Zn2BrCl3 (No. 25); r²SCAN+rVV10; field gradient Vzz (Br) -28.2 ×10²¹ V/m²; field gradient's asymmetry (Br) 0.39; quadrupole coupling size (Br) 210 MHz; highest NQR line (Br) 108 MHz
thallium indium hafnium bromide (TlInHfBr6) (No. 163); r²SCAN+rVV10; field gradient Vzz (Tl) 4.47 ×10²¹ V/m²; field gradient's asymmetry (Tl) 0.00; field gradient Vzz (In) 2.28 ×10²¹ V/m²; field gradient's asymmetry (In) 0.00; quadrupole coupling size (In) 42.5 MHz; highest NQR line (In) 7.09 MHz
rubidium potassium plutonium fluoride (RbKPuF6) (No. 163); r²SCAN+U; field gradient Vzz (Rb) 3.20 ×10²¹ V/m²; field gradient's asymmetry (Rb) 0.13; quadrupole coupling size (Rb) 10.3 MHz; highest NQR line (Rb) 5.18 MHz; field gradient Vzz (K) 1.76 ×10²¹ V/m²; field gradient's asymmetry (K) 0.32
yttrium palladium arsenide (YPd6As4) (No. 187); r²SCAN; field gradient Vzz (Y) -3.73 ×10²¹ V/m²; field gradient's asymmetry (Y) 0.00
intermetallic Sr2RhCu6Zn (No. 12); r²SCAN; field gradient Vzz (Sr) 2.74 ×10²¹ V/m²; field gradient's asymmetry (Sr) 0.08; quadrupole coupling size (Sr) 20.2 MHz; highest NQR line (Sr) 3.37 MHz; field gradient Vzz (Rh) -7.81 ×10²¹ V/m²; field gradient's asymmetry (Rh) 0.05
VCoGa5 (P4/mmm); r²SCAN; field gradient Vzz (Co) 1.31 ×10²¹ V/m²; field gradient's asymmetry (Co) 0.00; quadrupole coupling size (Co) 13.3 MHz; highest NQR line (Co) 2.85 MHz
TlCaUCl6 (P-31c); r²SCAN+U; field gradient Vzz (Tl) 0.39 ×10²¹ V/m²; field gradient's asymmetry (Tl) 0.00; field gradient Vzz (Ca) 0.28 ×10²¹ V/m²; field gradient's asymmetry (Ca) 0.00; quadrupole coupling size (Ca) 0.273 MHz; highest NQR line (Ca) 0.058 MHz
intermetallic Nb5Cr4Fe (No. 123); r²SCAN; field gradient Vzz (Fe) -2.03 ×10²¹ V/m²; field gradient's asymmetry (Fe) 0.00
ScFe2Pd9 (P4/mmm); r²SCAN; field gradient Vzz (Sc) -0.08 ×10²¹ V/m²; field gradient's asymmetry (Sc) 0.00; quadrupole coupling size (Sc) 0.407 MHz; highest NQR line (Sc) 0.087 MHz; field gradient Vzz (Fe) -0.37 ×10²¹ V/m²; field gradient's asymmetry (Fe) 0.00
cubic perovskite CsPbCl3; r²SCAN+rVV10; field gradient Vzz (Cs) 0.00 ×10²¹ V/m²; field gradient Vzz (Pb) 0.00 ×10²¹ V/m²; field gradient Vzz (Cl) 7.70 ×10²¹ V/m²; field gradient's asymmetry (Cl) 0.00; quadrupole coupling size (Cl) 15.2 MHz; highest NQR line (Cl) 7.60 MHz
MgSeO4 (Cmce); r²SCAN; field gradient Vzz (Mg) 0.61 ×10²¹ V/m²; field gradient's asymmetry (Mg) 0.50; quadrupole coupling size (Mg) 2.92 MHz; highest NQR line (Mg) 0.838 MHz; field gradient Vzz (Se) 2.85 ×10²¹ V/m²; field gradient's asymmetry (Se) 0.48
tetragonal VIr; r²SCAN; field gradient Vzz (V) 0.79 ×10²¹ V/m²; field gradient's asymmetry (V) 0.31; quadrupole coupling size (V) 0.993 MHz; highest NQR line (V) 0.211 MHz
intermetallic CaPdZnGa (No. 160); r²SCAN; field gradient Vzz (Ga) 11.6 ×10²¹ V/m²; field gradient's asymmetry (Ga) 0.00; quadrupole coupling size (Ga) 48.2 MHz; highest NQR line (Ga) 24.1 MHz
intermetallic LaAuZnGa2 (No. 119); r²SCAN; field gradient Vzz (La) 3.54 ×10²¹ V/m²; field gradient's asymmetry (La) 0.00; quadrupole coupling size (La) 17.6 MHz; highest NQR line (La) 3.77 MHz; field gradient Vzz (Zn) -2.86 ×10²¹ V/m²; field gradient's asymmetry (Zn) 0.00
PbRhH2F8 (No. 12); r²SCAN+rVV10; field gradient Vzz (Pb) -34.6 ×10²¹ V/m²; field gradient's asymmetry (Pb) 0.52; field gradient Vzz (Rh) -19.3 ×10²¹ V/m²; field gradient's asymmetry (Rh) 0.95; field gradient Vzz (H) 2.22 ×10²¹ V/m²; field gradient's asymmetry (H) 0.02
intermetallic YZr5In6 (No. 71); r²SCAN; field gradient Vzz (Y) 2.41 ×10²¹ V/m²; field gradient's asymmetry (Y) 0.33
BaBeSiO4 (No. 8); r²SCAN; field gradient Vzz (Ba) 8.98 ×10²¹ V/m²; field gradient's asymmetry (Ba) 0.05; quadrupole coupling size (Ba) 51.2 MHz; highest NQR line (Ba) 25.6 MHz; field gradient Vzz (Be) 0.037 ×10²¹ V/m²; field gradient's asymmetry (Be) 0.92
rubidium barium fluoride (RbBaF6) (No. 200); r²SCAN; field gradient Vzz (Rb) 0.00 ×10²¹ V/m²; field gradient Vzz (Ba) 0.00 ×10²¹ V/m²; field gradient Vzz (F) 25.3 ×10²¹ V/m²; field gradient's asymmetry (F) 0.08
intermetallic Pt2HfIn (No. 194); r²SCAN; field gradient Vzz (Hf) -19.8 ×10²¹ V/m²; field gradient's asymmetry (Hf) 0.00; quadrupole coupling size (Hf) 1612 MHz; highest NQR line (Hf) 345 MHz; field gradient Vzz (In) 22.1 ×10²¹ V/m²; field gradient's asymmetry (In) 0.00
Rh2ZnB2 (I4/mmm); r²SCAN; field gradient Vzz (Rh) -2.76 ×10²¹ V/m²; field gradient's asymmetry (Rh) 0.00; field gradient Vzz (Zn) 2.13 ×10²¹ V/m²; field gradient's asymmetry (Zn) 0.00; quadrupole coupling size (Zn) 6.28 MHz; highest NQR line (Zn) 1.88 MHz
yttrium iron carbide (Y2Fe2C3) (No. 12); r²SCAN; field gradient Vzz (Y) -7.44 ×10²¹ V/m²; field gradient's asymmetry (Y) 0.94; field gradient Vzz (Fe) 2.94 ×10²¹ V/m²; field gradient's asymmetry (Fe) 0.39
cesium thallium antimonide (CsTlSb) (No. 2); r²SCAN+rVV10; field gradient Vzz (Cs) -3.96 ×10²¹ V/m²; field gradient's asymmetry (Cs) 0.87; quadrupole coupling size (Cs) 0.328 MHz; highest NQR line (Cs) 0.065 MHz; field gradient Vzz (Tl) 16.8 ×10²¹ V/m²; field gradient's asymmetry (Tl) 0.81
rubidium sodium chromium oxide (RbNa2CrO4) (No. 121); r²SCAN+U; field gradient Vzz (Rb) -1.95 ×10²¹ V/m²; field gradient's asymmetry (Rb) 0.00; quadrupole coupling size (Rb) 6.29 MHz; highest NQR line (Rb) 3.14 MHz; field gradient Vzz (Na) 1.94 ×10²¹ V/m²; field gradient's asymmetry (Na) 0.00
Au8Al2Sn (C2/m); r²SCAN; field gradient Vzz (Al) -0.84 ×10²¹ V/m²; field gradient's asymmetry (Al) 0.14; quadrupole coupling size (Al) 2.97 MHz; highest NQR line (Al) 0.889 MHz; field gradient Vzz (Sn) -8.13 ×10²¹ V/m²; field gradient's asymmetry (Sn) 0.69
Na4P2Se6 (No. 64); r²SCAN+rVV10; field gradient Vzz (P) 0.34 ×10²¹ V/m²; field gradient's asymmetry (P) 0.09
titanium vanadium molybdenum oxide (TiV2MoO6) (No. 146); r²SCAN+U; field gradient Vzz (Ti) 0.46 ×10²¹ V/m²; field gradient's asymmetry (Ti) 0.00; quadrupole coupling size (Ti) 2.75 MHz; highest NQR line (Ti) 0.589 MHz; field gradient Vzz (Mo) -0.67 ×10²¹ V/m²; field gradient's asymmetry (Mo) 0.00
Rb2TlZrOF5 (No. 107); r²SCAN; field gradient Vzz (Rb) 2.26 ×10²¹ V/m²; field gradient's asymmetry (Rb) 0.26; quadrupole coupling size (Rb) 7.28 MHz; highest NQR line (Rb) 3.68 MHz; field gradient Vzz (Tl) -18.4 ×10²¹ V/m²; field gradient's asymmetry (Tl) 0.00
thallium copper mercury chloride (Tl2CuHgCl6) (No. 12); r²SCAN+U+rVV10; field gradient Vzz (Tl) -2.21 ×10²¹ V/m²; field gradient's asymmetry (Tl) 0.09; field gradient Vzz (Cu) -11.4 ×10²¹ V/m²; field gradient's asymmetry (Cu) 0.02; quadrupole coupling size (Cu) 60.8 MHz; highest NQR line (Cu) 30.4 MHz
RbSbP2S6 (No. 4); r²SCAN+rVV10; field gradient Vzz (Rb) -1.58 ×10²¹ V/m²; field gradient's asymmetry (Rb) 0.66; quadrupole coupling size (Rb) 5.10 MHz; highest NQR line (Rb) 2.73 MHz; field gradient Vzz (Sb) -14.6 ×10²¹ V/m²; field gradient's asymmetry (Sb) 0.16
Li4CaAs2 (R-3m); r²SCAN; field gradient Vzz (Ca) -0.55 ×10²¹ V/m²; field gradient's asymmetry (Ca) 0.00; quadrupole coupling size (Ca) 0.545 MHz; highest NQR line (Ca) 0.117 MHz; field gradient Vzz (As) 3.11 ×10²¹ V/m²; field gradient's asymmetry (As) 0.00
hexagonal Ge2Sb2Te5 (No. 164); r²SCAN+rVV10; field gradient Vzz (Ge) 0.28 ×10²¹ V/m²; field gradient's asymmetry (Ge) 0.00; quadrupole coupling size (Ge) 1.32 MHz; highest NQR line (Ge) 0.220 MHz; field gradient Vzz (Sb) 0.58 ×10²¹ V/m²; field gradient's asymmetry (Sb) 0.00
intermetallic ScPt4 (No. 74); r²SCAN; field gradient Vzz (Sc) 1.39 ×10²¹ V/m²; field gradient's asymmetry (Sc) 0.40; quadrupole coupling size (Sc) 7.40 MHz; highest NQR line (Sc) 1.56 MHz